Calculated properties

With DFT (PBEsol), we obtain for CoPSe (Pmn2_1) a lowest optical phonon at the zone centre (negative if imaginary) of 155.6 cm⁻¹. With r2SCAN meta-GGA, we obtain for β-Bi2Ti4O11 a lowest optical phonon at the zone centre (negative if imaginary) of -50.83 cm⁻¹.